Computed values

Task: estimate the r2SCAN+U result for Mn2V3O8 (space group Pca21).
Answer: theoretical minimum vertical gap between the valence and conduction bands 0.71 eV